- amorphous SiO2 with 4.1 OH per nm², reaction (O)2Ta(NMe2)3* + H2O → (O)2Ta(NMe2)2(OH)* + HNMe2 (co-reactant's ligand exchange; following O-H* + Ta(NMe2)5 → O-Ta(NMe2)4* + HNMe2 and then O-H* + O-Ta(NMe2)4* → (O)2Ta(NMe2)3* + HNMe2; the grafted Ta is bonded to two O of the surface), 1.45 nm² cell: rev-vdW-DF2//r2SCAN+rVV10 (remark: not checked against measurements; one patch of a glass that a learned potential made) energy of adsorption of the unreacted species (exothermic taken as negative) -0.76 eV, reaction energy with reactants and products at infinite separation -0.31 eV, reaction energy ΔE_r before product desorption, referenced to the separated reactants -1.28 eV, energy required to desorb the gaseous product 0.97 eV